Q: What does r2SCAN+rVV10 give for (Al, W)-codoped t-Hf0.5Zr0.5O2 (P42/nmc) with dopants on 12.5% and 6.25% of cation sites, respectively (fully relaxed, single Hf13Zr13Al4W2O64 SQS) (remark: this method missed its lab check; the tetragonal cell is distorted, and is tetragonal only on average)?
A: The tr(ε^S)/3 (static, relative) is 30.0, the smallest principal value of ε_r^S (static) is 18.4, the intermediate principal value of the clamped static dielectric tensor is 29.9 and the largest eigenvalue of the static dielectric tensor at fixed strain is 41.8.

Task: estimate the r2SCAN+rVV10 result for P21/c ZrO2 with 12.5% of the cations replaced by Ce (+2% biaxial strain relative to the polar phase's (001) plane, lowest-energy orientation for this phase, one Zr28Ce4O64 SQS cell) (remark: not checked against measurements).
Answer: tr(ε^S)/3 (static, relative) 21.5, ε_zz(0) at fixed strain, z along the film normal, long and twofold axes perpendicular to z 24.0, mean electronic dielectric constant 5.07, smallest principal value of ε_r^S (static) 18.8, intermediate principal value of the clamped static dielectric tensor 21.7 and largest eigenvalue of the static dielectric tensor at fixed strain 24.0

Task: estimate the LDA result for perovskite SrTiO3:Ba (3 Ba_Sr per 4 f.u.) (lowest arrangement found, (111) film clamped to the lattice of SrRuO3, space group Pm, pseudocubic axes a ≤ b ≤ c, single domain at 0 K and fixed strain) (remark: the same calculation in r2SCAN+rVV10 missed its lab check; functionals disagree over twofold along one direction; for one orientation of the dopants; the cell is polar, so this may be a frozen ferroelectric's response; omits the quantum motion that keeps real SrTiO3 non-polar).
Answer: avg. static dielectric constant κ 227, static dielectric constant perpendicular to the film 208, total (electronic + ionic) dielectric constant along a 260, static relative permittivity along the b axis 210 and c-axis static κ 210

Task: estimate the r2SCAN result for the polar Pca2₁ phase of ZrO2 with 6.25 cat.% Sb and compensating vacancies on 1.56% of O sites (fully relaxed, single Zr30Sb2O63 SQS).
Answer: tr(ε^S)/3 (static, relative) 26.7, ε_a at fixed strain (static, long axis) 23.5, static dielectric tensor component ε_22 at constant strain 28.4 and ε_c at fixed strain (static, polar axis) 28.2

Task: estimate the HSE06 result for tetragonal (P42/nmc) HfO2 with Gd on 12.5% of the cation sites, Ge on 6.25% of the cation sites and compensating vacancies on 3.12% of the O sites (stress-free, one quasi-random Hf26Gd4Ge2O62 cell) (remark: the same calculation in r2SCAN+rVV10 missed its lab check; the tetragonal cell is distorted, and is tetragonal only on average).
Answer: tr(ε^S)/3 (static, relative) 31.9, smallest principal value of ε_r^S (static) 24.8, intermediate principal value of the clamped static dielectric tensor 31.8 and largest eigenvalue of the static dielectric tensor at fixed strain 39.1

Q: What does HSE06 give for monoclinic (P21/c) HfO2 with Te on 12.5% of the cation sites (stress-free, one quasi-random Hf28Te4O64 cell)?
A: The tr(ε^S)/3 (static, relative) is 21.0, the smallest principal value of ε_r^S (static) is 17.3, the intermediate principal value of the clamped static dielectric tensor is 21.2 and the largest eigenvalue of the static dielectric tensor at fixed strain is 24.7.

Q: What does HSE06 give for P21/c Hf0.5Zr0.5O2 with 25% of the cations replaced by Ge (fully relaxed, single Hf12Zr12Ge8O64 SQS) (remark: the monoclinic phase is strongly distorted)?
A: The tr(ε^S)/3 (static, relative) is 20.1, the smallest principal value of ε_r^S (static) is 15.6, the intermediate principal value of the clamped static dielectric tensor is 19.9 and the largest eigenvalue of the static dielectric tensor at fixed strain is 24.8.

Q: What does r2SCAN+rVV10 give for tetragonal (P42/nmc) ZrO2 with Sr on 6.25% of the cation sites and compensating vacancies on 3.12% of the O sites, with the dopants filling adjacent cation planes in turn, normal to the polar phase's b axis (stress-free, Zr30Sr2O62 cell) (remark: this method missed its lab check)?
A: The tr(ε^S)/3 (static, relative) is 33.9, the smallest principal value of ε_r^S (static) is 30.3, the intermediate principal value of the clamped static dielectric tensor is 34.0 and the largest eigenvalue of the static dielectric tensor at fixed strain is 37.5.

Task: estimate the LDA result for Ruddlesden-Popper Sr3Ti2O7 ((001) film clamped to the lattice of SrVO3, space group Ccce, the ideal Ruddlesden-Popper cell's axes a ≤ b, single domain at 0 K and fixed strain) (remark: the same calculation in r2SCAN+rVV10 missed its lab check).
Answer: avg. static dielectric constant κ 53.6, static dielectric constant perpendicular to the film 31.6, total (electronic + ionic) dielectric constant along a 64.6, static relative permittivity along the b axis 64.6 and c-axis static κ 31.6

Task: estimate the r2SCAN result for the polar Pca2₁ phase of HfO2 with 3.12 cat.% Mg and compensating vacancies on 1.56% of O sites ((001) film, ε_xx = ε_yy = 0%, single SQS cell (Hf31MgO63)) (remark: not checked against measurements).
Answer: tr(ε^S)/3 (static, relative) 21.4, ε_zz^S (static, z along the film normal) 22.3, mean electronic dielectric constant 4.64, ε_a at fixed strain (static, long axis) 18.9, static dielectric tensor component ε_22 at constant strain 22.9 and ε_c at fixed strain (static, polar axis) 22.3

Task: estimate the r2SCAN+rVV10 result for P21/c HfO2 co-doped with 6.25% Al and 6.25% Sc on the cation sublattice, charge-compensated by vacancies on 3.12% of O sites (fully relaxed, single Hf28Al2Sc2O62 SQS).
Answer: tr(ε^S)/3 (static, relative) 17.4, smallest principal value of ε_r^S (static) 14.8, intermediate principal value of the clamped static dielectric tensor 17.9 and largest eigenvalue of the static dielectric tensor at fixed strain 19.4

Task: estimate the PBEsol result for monoclinic (P21/c) HfO2 with uncompensated vacancies on 1.56% of the O sites (clamped to the polar phase's (111) plane at 0% biaxial strain, in its own lowest orientation, Hf32O63 cell) (remark: not checked against measurements; the monoclinic phase is strongly distorted).
Answer: tr(ε^S)/3 (static, relative) 24.0, static relative permittivity perpendicular to the film, strain fixed, long axis ~55° and twofold axis ~55° from the normal, normal in its acute angle 20.5, mean electronic dielectric constant 5.11, smallest principal value of ε_r^S (static) 15.8, intermediate principal value of the clamped static dielectric tensor 22.4 and largest eigenvalue of the static dielectric tensor at fixed strain 33.8

Q: What does r2SCAN+rVV10 give for polar orthorhombic (Pca21) ZrO2 with Mg on 3.12% of the cation sites and compensating vacancies on 1.56% of the O sites ((001) film at -1% biaxial strain, one quasi-random Zr31MgO63 cell) (remark: not checked against measurements)?
A: The tr(ε^S)/3 (static, relative) is 24.1, the ε_zz^S (static, z along the film normal) is 27.1, the mean electronic dielectric constant is 4.98, the ε_a at fixed strain (static, long axis) is 20.4, the static dielectric tensor component ε_22 at constant strain is 24.8 and the ε_c at fixed strain (static, polar axis) is 27.1.

Q: What does PBEsol give for monoclinic (P21/c) Hf0.5Zr0.5O2 with B on 6.25% of the cation sites and compensating vacancies on 1.56% of the O sites (stress-free, one quasi-random Hf15Zr15B2O63 cell)?
A: The tr(ε^S)/3 (static, relative) is 18.4, the smallest principal value of ε_r^S (static) is 15.9, the intermediate principal value of the clamped static dielectric tensor is 19.1 and the largest eigenvalue of the static dielectric tensor at fixed strain is 20.4.

Task: estimate the r2SCAN+rVV10 result for the polar Pca2₁ phase of Hf0.5Zr0.5O2 with 3.12 cat.% Mg and compensating vacancies on 1.56% of O sites ((111) film, ε_xx = ε_yy = +1%, single SQS cell (Zr16Hf15MgO63)) (remark: not checked against measurements).
Answer: tr(ε^S)/3 (static, relative) 24.0, ε_zz^S (static, z along the film normal) 23.5, mean electronic dielectric constant 4.82, ε_a at fixed strain (static, long axis) 20.4, static dielectric tensor component ε_22 at constant strain 25.6 and ε_c at fixed strain (static, polar axis) 25.9

Q: What does r2SCAN+rVV10 give for cadmium-doped HfO2, monoclinic P21/c polymorph, 3.12% cation-site substitution, 1.56% of O sites vacant as compensation (fully relaxed, single Hf31CdO63 SQS)?
A: The tr(ε^S)/3 (static, relative) is 17.1, the smallest principal value of ε_r^S (static) is 14.2, the intermediate principal value of the clamped static dielectric tensor is 18.0 and the largest eigenvalue of the static dielectric tensor at fixed strain is 19.2.